Compound, System, Method, Remark, Result
third intermediate in the aqueous cleavage of the Si-O bond of Si(NHSiH3)2(OH)-OSiH3 (a cluster model of silicon oxynitride) by water (helped by H3PO4), "3 further explicit waters, etchant at 1 mol/L, associative path; at this point: adduct", ωB97M-V/SMD//B3LYP-D4, -, Si-O Wiberg bond order (bond to the leaving group) 0.39; IAO charge on the central Si atom 1.80 e; IAO charge on the leaving O -0.87 e
a-SiO2 with an OH site density of 4.1 sites/nm², "reaction [C4H10O2Si]H* + HfCp(NMe2)3 → [C4H10O2Si]Hf(C5H5)(NMe2)2* + HNMe2 (HfCp(NMe2)3 = (cyclopentadienyl)tris(dimethylamido)hafnium) at a full inhibitor layer of butyltrihydroxysilane (bound by Si(nBu)(OH)3 + H* → SiC4H11O2* + H2O; 2.8 per nm²), surface cell area 1.45 nm², p = 10 Pa", transition-state theory on HSE06-D3(BJ)//r2SCAN+rVV10, "not checked against measurements; from a constrained structure, not a true saddle; one patch of a glass that a learned potential made; the slab has a lower form; the true top may be higher; with estimated vibrations", "log₁₀ of the net reaction rate per surface site (s⁻¹) at 150 °C, side reactions ignored -2.9; log₁₀ of the net reaction rate per surface site (s⁻¹) at 250 °C, side reactions ignored -3.3; log₁₀ of the net reaction rate per surface site (s⁻¹) at 350 °C, side reactions ignored -3.6"